DFT results

Formula & Symmetry & Functional & Bulk elastic modulus [GPa] \\
\hline
VTa$_{2}$N$_{3}$ & R32, rhombohedral & SevenNet-l3i5 (machine-learned potential) & 256 \\